Simulation summary

With WC, we obtain for As2CuO6 (#2) a magnetization M of 0.11 μB/atom.